{"formula": "amorphous InGaZnO4", "case": "Ga atom (bonded to 4 O; 3.72 Å from the defect) at interstitial H (charge -1; as H on metal; nearest metals Zn at 1.6 Å, Zn at 1.8 Å, In at 2.7 Å, In at 2.7 Å and Zn at 3.2 Å)", "xc": "DFT-r2SCAN", "remark": "such values missed their lab check; a learned potential made the glass; usually not the lowest form at this charge; includes a lasting rearrangement of the glass", "⁷¹Ga quadrupolar coupling constant C_Q [MHz]": -16.8, "asymmetry ηQ of the quadrupole coupling tensor": 0.72}